{"formula": "RbBaBr3", "sg": "Pnma", "xc": "r2SCAN+rVV10", "average volume per atom [A^3/atom]": 37}
{"formula": "monoclinic VAsP", "sg": "C2/m", "xc": "DFT (r2SCAN)", "modulus of the arsenic nuclear quadrupole coupling e²Qq/h [MHz]": 47.7, "position of the highest-frequency peak in the arsenic NQR spectrum [MHz]": 24.6, "principal EFG component Vzz at the P site [×10²¹ V/m²]": -6.65, "ηQ(P)": 0.76}
{"formula": "tetragonal PaOS", "sg": "P4/nmm", "xc": "r2SCAN shifted to the HSE06 gap", "calculated absorption onset relative to the band gap [eV]": 0.05, "threshold energy for direct absorption of 10 per micrometer [eV]": 1.01, "α at 589 nm (direct transitions only) [per μm]": 19, "theoretical maximum power conversion efficiency of a 0.5 μm thick solar cell from direct absorption [%]": 29.5}
{"formula": "tetragonal Sr2CoSbN", "sg": "P4/mmm", "xc": "DFT (r2SCAN)", "magnetization M [μB/atom]": 0.0}
{"formula": "orthorhombic Sc3CoSi2", "sg": "Pnma", "xc": "DFT (r2SCAN)", "3d-projected electron count per Sc site in the occupied bands": 1.9, "Sc 3d-band center vs. EF (occupied states) [eV]": -1.90, "3d-projected electron count per Co site in the occupied bands": 7.9, "Co 3d-band center vs. EF (occupied states) [eV]": -1.94, "3p-projected electron count per Si site in the occupied bands": 3.4, "Si 3p-band center vs. EF (occupied states) [eV]": -2.63}
{"formula": "hexagonal SrPd5", "sg": "P6/mmm", "xc": "DFT (r2SCAN)", "elastic constant C11 [GPa]": 170, "elastic constant C12 [GPa]": 85.0, "elastic constant C13 [GPa]": 91.0, "elastic constant C33 [GPa]": 224, "elastic constant C44 [GPa]": 52.6}
{"formula": "hexagonal ZrAgIn", "sg": "P-6m2", "xc": "DFT (r2SCAN)", "reflectance dip wavelength [nm]": 400, "reflectivity at the dip [%]": 38}
{"formula": "triclinic CuAl2Se3S", "sg": "P1", "xc": "DFT (r2SCAN)", "bulk modulus B0 [GPa]": 40}
{"formula": "monoclinic Ag5Al", "sg": "Cm", "xc": "DFT (r2SCAN)", "E_f [eV atom⁻¹]": 0.0}
{"formula": "tetragonal ScTiCu4Ga2", "sg": "P4/mmm", "xc": "DFT (r2SCAN)", "average Bader volume per Sc atom [Å3]": 10.3, "average Bader volume per Ti atom [Å3]": 10.2, "average Bader volume per Cu atom [Å3]": 14.7, "average Bader volume per Ga atom [Å3]": 15.5}
{"formula": "orthorhombic LaPtSn3", "sg": "Cmmm", "xc": "DFT (r2SCAN)", "absorptive part of the interband relative permittivity at 3 eV": 15, "absorptive part of the interband relative permittivity at 5 eV": 8.3}
{"formula": "cubic Ti3BiH", "sg": "Pm-3m", "xc": "DFT (r2SCAN)", "closest Ti–H contact distance [Å]": 2.11, "closest Ti–Bi contact distance [Å]": 2.98}
{"formula": "monoclinic Mg4PdPt", "sg": "C2/m", "xc": "DFT (r2SCAN)", "absorptive part of the interband relative permittivity at 3 eV": 8.6, "absorptive part of the interband relative permittivity at 5 eV": 3.8}
{"formula": "tetragonal La2Zn4Al3Sn", "sg": "P-4m2", "xc": "DFT (r2SCAN)", "mean Bader charge on lanthanum atoms [e]": 1.42, "mean Bader charge on zinc atoms [e]": -1.00, "mean Bader charge on aluminum atoms [e]": 0.58, "mean Bader charge on tin atoms [e]": -0.58}
{"formula": "tetragonal Y5Ir4Cu", "sg": "P4/mmm", "xc": "DFT (r2SCAN)", "reflectance dip wavelength [nm]": 410, "reflectivity at the dip [%]": 32}
{"formula": "monoclinic KMo5O13", "sg": "P2_1", "xc": "r2SCAN+U", "elastic constant C46 [GPa]": -4.5}
{"formula": "tetragonal Cu2PdSnSe4", "sg": "I-42m", "xc": "DFT (r2SCAN)", "calculated energy gap including spin-orbit interaction [eV]": 0.00}
{"formula": "tetragonal Y4IrZn3", "sg": "P4/mmm", "xc": "DFT (r2SCAN)", "CIELAB lightness": 73, "a*": 6, "CIELAB b*": 0.00, "C* value in CIELAB color space": 6}
{"formula": "Ca2CrRhO6", "sg": "P21/c", "xc": "r2SCAN+U", "E_f [eV atom⁻¹]": -2.3}
{"formula": "monoclinic Ge2SiS4", "sg": "P2_1/c", "xc": "r2SCAN+rVV10 shifted to the HSE06 gap", "long-wavelength index of refraction": 2.58, "high-frequency dielectric constant": 6.64, "real part of the complex refractive index at 589 nm": 2.76, "static electronic birefringence": 0.117, "birefringence (λ = 589 nm)": 0.131, "Abbe no.": 11}
{"formula": "rhombohedral Na4PaPu3S8", "sg": "R-3m", "xc": "DFT (r2SCAN)", "ωp [eV]": 0.33, "r.m.s. Fermi speed [×10⁵ m/s]": 0.32, "product of resistivity and mean free path [×10⁻¹⁶ Ω m²]": 199, "lowest Drude plasma frequency [eV]": 0.25, "maximum plasma frequency [eV]": 0.36, "resistivity–mean free path product along the best axis [×10⁻¹⁶ Ω m²]": 163}
{"formula": "orthorhombic Sr2ZnSb2", "sg": "Cmc2_1", "xc": "r2SCAN+rVV10", "average volume per atom [A^3/atom]": 32}
{"formula": "orthorhombic Na2MnCl4", "sg": "Cmmm", "xc": "r2SCAN+U+rVV10", "energy separation to the next valence band of the same spin [eV]": 0.05}
{"formula": "hexagonal Zr6MnBi2", "sg": "P-62m", "xc": "DFT (r2SCAN)", "average volume per atom [A^3/atom]": 23}
{"formula": "orthorhombic Ta5Nb2V", "sg": "Pbam", "xc": "DFT (r2SCAN)", "density of states at the Fermi level [per eV per atom]": 1.16}
{"formula": "monoclinic La3Au8Ge3", "sg": "C2/m", "xc": "DFT (r2SCAN)", "density of states at the Fermi energy including spin-orbit interaction [per eV per atom]": 0.38}
{"formula": "tetragonal Rh4AgZn5", "sg": "P4/mmm", "xc": "DFT (r2SCAN)", "absorptive part of the interband relative permittivity at 3 eV": 10, "absorptive part of the interband relative permittivity at 5 eV": 6.5}
{"formula": "AuSCl", "sg": "P-1", "xc": "r2SCAN+rVV10", "5d-projected electron count per Au site in the occupied bands": 9.3, "band center ε_5d − E_VBM of occupied Au states [eV]": -3.39, "3p-projected electron count per S site in the occupied bands": 4.2, "band center ε_3p − E_VBM of occupied S states [eV]": -3.99, "3p-projected electron count per Cl site in the occupied bands": 5.4, "band center ε_3p − E_VBM of occupied Cl states [eV]": -2.50}
{"formula": "Cs2LiRuI6", "sg": "P-3m1", "xc": "r2SCAN+rVV10", "size of the spin moment per ruthenium atom with spin-orbit interaction included [Bohr magnetons]": 0.80}
{"formula": "rhombohedral NaTbSe2", "sg": "R-3m", "xc": "GW (G0W0@r2SCAN)", "remark": "4f levels left out", "calculated minimum direct energy gap [eV]": 4.31, "Z_VBM": 0.78, "renormalisation factor Z at the conduction-band minimum": 0.80}
{"formula": "tetragonal Rh4Sb", "sg": "I4/m", "xc": "DFT (r2SCAN)", "R(450 nm) [%]": 64, "R(550 nm) [%]": 71, "R(633 nm) [%]": 74, "R(650 nm) [%]": 73}
{"formula": "Rh7B3", "sg": "P63mc", "xc": "DFT (r2SCAN)", "closest Rh–B contact distance [Å]": 2.08}